Calculated properties

We ran PBEsol on Ni2Si [Fm-3m, cubic] (in the Ir2Si lattice) and found that its density of electronic states g(E) within roughly 0.2 eV on either side of the Fermi level is 0.810 states/eV per atom, its mean Fermi speed is 3.992 10⁵ m/s and its maximum local spin moment is 0.000 μB.

When HfRuFe4 [F-43m] is calculated with HSE06 (remark: without LO-TO splitting), the highest optical phonon frequency at Γ is 397 cm^-1.